First-principles data

When Re3Pt12Co (P4/mmm, No. 123) is calculated with PET-OMat-S (machine-learned potential) (remark: without LO-TO splitting), the highest optical phonon frequency at Γ is 179 cm^-1.
We ran SevenNet-l3i5 (machine-learned potential) on In2Ti2O7 (C2/m, No. 12) (under biaxial strain of -2% in the (001) plane) and found that its volume per atom is 13.9 Å³ per atom.
We ran GFN1-xTB (tight binding) on Ga3AlNP3 (Amm2, No. 38) and found that its B_0 is 71 GPa.
When Ti7In4 (R-3m) is calculated with DFT-LDA, the electronic DOS in a window of about ±0.4 eV centered on the Fermi energy is 1.360 states/eV per atom.
We ran HSE06 hybrid DFT on CdAg4As2 (R-3m) (remark: doubtful: it includes the strain energy of another functional's geometry) and found that its formation energy from the elements is 0.07 eV/atom.
When MoSTe (R-3m) is calculated with rev-vdW-DF2, the electronic DOS in a window of about ±0.2 eV centered on the Fermi energy is 0.289 states/eV per atom.
We ran GGA-PBEsol on ordered Mg0.25Cd0.5Zn0.25Se (P-42m, No. 111) and found that its B_0 is 54 GPa.
When vanadium digermanide (I4/mmm, No. 139) is calculated with OFR2, the electronic DOS in a window of about ±0.2 eV centered on the Fermi energy is 0.424 states/eV per atom, the average v_F is 4.956 10⁵ m/s and the relative total energy (Fddd phase taken as zero) is 6.860 meV atom⁻¹.
We ran SevenNet-0 (machine-learned potential) on MgSc2GeO6 (P-6m2, No. 187) and found that its G_VRH is 61.07 GPa, its VRH Young's modulus is 161.8 GPa, its elastic constant C11 is 233.7 GPa, its elastic constant C12 is 144.9 GPa, its elastic constant C13 is 113.3 GPa and its elastic constant C33 is 190.3 GPa.
We ran DFT-LDA on CdMnSe2 (Cm, No. 8) (under biaxial strain of -0.8% in the (001) plane) and found that its CBM effective mass is 0.13 m_0.
When Na3PuO4 (Fmmm, No. 69) (under biaxial strain of +1.2% in the (001) plane) is calculated with HSE06 hybrid DFT (remark: doubtful), the calculated electronic band gap is 0.00 eV.
We ran GGA-PBEsol on CdI3 (C2, No. 5) ((100) plane strained biaxially by +2.4%, remaining dimensions unchanged) and found that its calculated electronic band gap is 1.91 eV.
When SrNiMnGe2 (I-4m2, No. 119) is calculated with SCAN, the magnetic moment per atom is 0.64 μB per atom.
When TiTa2Mo5 (I4/mmm, No. 139) (-0.8% strain applied along the [110] axis) is calculated with GGA-PBEsol, the volume per atom is 15.7 Å³ per atom.
We ran GGA-PBEsol on NaInP (P-1, No. 2) and found that its calculated electronic band gap is 0.23 eV.
When TiNiGe4 (F222, No. 22) is calculated with HSE06 hybrid DFT, the wavenumber of the lowest-lying optical phonon at the Brillouin zone centre (negative if imaginary) is -52.09 cm^-1.
When L12 Pd3Sn (Pm-3m) is calculated with r2SCAN meta-GGA, the formation energy from the elements is -0.51 eV/atom.
When Co6Cu (C2/m, No. 12) is calculated with EAM (force field), the G_VRH is 61.23 GPa, the VRH Young's modulus is 164.0 GPa, the ν_VRH is 0.339, the longitudinal wave velocity of the polycrystalline aggregate is 5.346 km/s, the isotropic aggregate V_S is 2.638 km/s and the Debye temperature from elastic wave velocities is 393.6 K.
We ran HSE06+D3 on ordered Bi2Se1.5Te1.5 (R3m, No. 160) (+0.8% strain applied along the [11-20] axis) and found that its volume per atom is 31.7 Å³ per atom.
When ordered In0.875Ga0.125Se0.625S0.375 (P3m1, No. 156) is calculated with HSE06+D3, the volume per atom is 28.3 Å³ per atom.
When Zn4AlGaO7 (P63/mmc) (+3% biaxial strain in the (0001) plane) is calculated with LC-ωPBE, the calculated electronic band gap is 8.63 eV.
We ran BLYP on CoNiCu9Al (P3m1) (remark: doubtful: it includes the strain energy of another functional's geometry) and found that its formation energy from the elements is 0.06 eV/atom.
We ran r2SCAN meta-GGA on Sr2RuCuZn6 (C2/m, No. 12) and found that its shortest Sr–neighbor distance in the first coordination shell is 3.355 Å and its distance from strontium to the furthest atom in its first coordination sphere is 4.276 Å.
We ran DFT-LDA on NbIrPb (F-43m, No. 216) and found that its ν_VRH is 0.353, its longitudinal wave velocity of the polycrystalline aggregate is 4.398 km/s, its isotropic aggregate V_S is 2.095 km/s and its Debye temperature from elastic wave velocities is 259.1 K.